{"compound": "La3AlO", "space_group": "P4/mmm", "method": "GGA-PBEsol", "volume [Å3/atom]": 23.8}
{"compound": "SrAu2O2", "space_group": "I41/amd", "method": "r2SCAN+D4", "remark": "without LO-TO splitting", "ω_max(Γ) [cm-1]": 555}